{"compound": "ordered Hg₀.₅Zn₀.₅S₀.₇₅Se₀.₂₅", "space_group": "#156", "system": "substitutional indium impurity at the zinc site (site 1 of 4), on 1 of 12 sublattice sites", "method": "DFT-PBE", "energy of substitution [eV]": 0.75}
{"compound": "YSc₃AlN₅", "space_group": "#8", "system": "substitutional silicon impurity at the nitrogen site (next to 4 Sc and 2 Y), on 1 of 15 sublattice sites", "method": "DFT (r2SCAN)", "energy of substitution [eV]": 7.68}
{"compound": "Sc₃InGa₂N₆", "space_group": "#8", "system": "substitutional silicon impurity at the indium site, on 1 of 4 sublattice sites", "method": "DFT-PBEsol", "energy of substitution [eV]": -1.06}
{"compound": "Ti₃MoSi₄", "space_group": "#47", "system": "substitutional niobium impurity at the molybdenum site, 1 in every 4, with -1.5% equibiaxial strain parallel to (010) in the ordered crystal's frame", "method": "DFT-PBEsol", "energy of substitution [eV]": -0.39}
{"compound": "La₂CuSi₃", "space_group": "#187", "system": "substitutional strontium impurity at the lanthanum site, on 1 of 8 sublattice sites", "method": "PET-MAD-S 1.6 (machine-learned potential)", "energy of substitution [eV]": 0.84}
{"compound": "ordered In₁.₅Ga₀.₅O₃", "space_group": "#146", "system": "substitutional lead impurity at the indium site (site 3 of 3), on 1 of 12 sublattice sites", "method": "revPBE", "remark": "doubtful: it includes the strain energy of another functional's geometry", "energy of substitution [eV]": 1.97}
{"compound": "infinite-layer CaCuO₂", "system": "substitutional yttrium impurity at the calcium site, on 1 of 8 sublattice sites", "method": "WC", "remark": "doubtful: it includes the strain energy of another functional's geometry", "energy of substitution [eV]": -2.25}
{"compound": "zirconium trialuminide (ZrAl₃)", "space_group": "#12", "system": "substitutional zinc impurity at the aluminum site (site 3 of 3), on 1 of 24 sublattice sites", "method": "DFT (r2SCAN)", "energy of substitution [eV]": 0.22}
{"compound": "CoAl6", "space_group": "R-3m", "system": "Sn substituting for Al (site 1 of 3), 1 in 24", "method": "MACE-MPA-0 (machine-learned potential)", "energy of substitution [eV]": 1.05}
{"compound": "TaNbWSi6", "space_group": "P2", "system": "In substituting for Si (next to 1 Nb, 9 Si, 1 Ta and 3 W), 1 in 24", "method": "DFT (r2SCAN)", "remark": "doubtful: it includes the strain energy of another functional's geometry", "energy of substitution [eV]": 1.79}
{"compound": "In₃As₂Sb", "space_group": "#156", "system": "substitutional germanium impurity at the antimony site, on 1 of 4 sublattice sites", "method": "DFT (r2SCAN)", "energy of substitution [eV]": 0.76}
{"compound": "SrAuSi₃", "space_group": "#107", "system": "substitutional cadmium impurity at the gold site, 1 in every 9, with +0.75% equibiaxial strain parallel to (001) in the ordered crystal's frame", "method": "WC", "remark": "doubtful: it includes the strain energy of another functional's geometry", "energy of substitution [eV]": 1.28}